Compound, Space group, Theory, Remark, Mean electron mass [electron masses]
rhombohedral CaBiO3 (calcium bismuth oxide), "R3, #146", MGGAC, doubtful, 3.99